Simulation summary

[GGA-PBEsol] ordered Sn0.5Si0.5O2 [Cmmm, #65], biaxially strained by +1% in the (001) plane: d_max from Si to its first coordination shell = 1.863 Å, out-of-plane strain ε⊥ for the (001) orientation = -0.635 %
[PET-OMat-S (machine-learned potential)] stannite-type Cu2HgSnSe4: formation enthalpy = -0.3 eV/atom